We ran PBEsol on rescaled r2SCAN geometries on a freestanding [111]-oriented nanowire, 0.49 nm in diameter, of cubic Nb (columbium) in Im3̄m, no. 229 (3 atoms/cell, 300 K, I ∥ wire axis) (remark: not checked against measurements; functionals differ widely on its moments) and found that its conductance in the ballistic limit (Fermi energy shifted by -0.2 eV) is 3.69 G₀, its conductance in the ballistic limit (Fermi energy shifted by -0.1 eV) is 3.13 G₀, its conductance in the ballistic limit (Fermi energy shifted by +0.1 eV) is 4.79 G₀ and its conductance in the ballistic limit (Fermi energy shifted by +0.2 eV) is 3.32 G₀.
When the gas-phase ligand-exchange reaction MoF₆ + Al(CH₃)₂Cl → MoClF₅ + Al(CH₃)₂F is calculated with PW6B95-D3(BJ)//ωB97X-D3(BJ) (remark: not checked against measurements), the H(TS) − ΣH(isolated starting reactants) at 298 K for step 2 of 2 on the singlet path is 5.0 kJ mol⁻¹.
When an isolated neutral N–As atom pair (b = 0 trajectory on the lowest electronic state found, as a function of relative translational energy) is calculated with scalar-relativistic Hartree-Fock (remark: not checked against measurements), the minimum internuclear distance at a collision energy of 1 eV is 1.411 angstrom, the minimum internuclear distance at a collision energy of 3 eV is 1.333 angstrom, the minimum internuclear distance at a collision energy of 10 eV is 1.197 angstrom, the minimum internuclear distance at a collision energy of 30 eV is 1.033 angstrom, the minimum internuclear distance at a collision energy of 100 eV is 0.809 angstrom and the minimum internuclear distance at a collision energy of 300 eV is 0.582 angstrom.
We ran LAK on r2SCAN geometries on a Ga atom (bonded to 4 O; 3.61 Å from the defect) at an O vacancy holding two H (charge 0; as two H on metals; the missing O was bonded to 1 In, 1 Ga and 1 Zn; nearest metals Zn at 2.1 Å, In at 2.1 Å, Zn at 2.7 Å, Ga at 3.0 Å and Ga at 3.1 Å) in a-InGaZnO₄ obtained at a quenching rate of 3 K ps⁻¹ (remark: such values missed their lab check; a learned potential made the glass) and found that its ⁷¹Ga NMR quadrupolar coupling parameter C_Q is 23.4 MHz.